Simulation summary

## Ag2HgSnTe2S2 [C2], (100) surface
r²SCAN+rVV10 results
surface energy γ: 0.32 J m-2